Calculated properties

- NiAl2 (Immm, orthorhombic): PBE cell length a 3.159 Å, lattice constant b 3.210 Å, length of lattice vector c 7.997 Å, density 4.614 g cm⁻³, ⟨d_NN⟩ 2.550 Å